Simulation summary

[r2SCAN+rVV10//rev-vdW-DF2] the reaction Mo(cyclo[CCHCHCHCH])(CO)2(NO)* → Mo(CO)2(NO)* + cyclo[CCHCHCHCH]* on Mo(321) (remark: this method puts whole depositions too far uphill): reaction energy with each species adsorbed separately = -0.59 eV
[r2SCAN+rVV10//rev-vdW-DF2] surface reaction cyclo[CH₂CHCHCHCHCH](ads) → C₆H₆(ads) + H(ads) on Ru(10-15) (remark: not checked against measurements): reaction energy with each species adsorbed separately = -0.59 eV